compound & system & method & N(E) within ~0.2 eV of E$_{F}$ [states/eV per atom] & spin polarisation in the vicinity of the Fermi level [%] & largest atomic spin magnetic moment [Bohr magnetons] \\
\hline
SnFe$_{3}$ & (0001) slab, approximately 8 Å thick & r2SCAN meta-GGA & 0.808 & -58.49 & 2.812 \\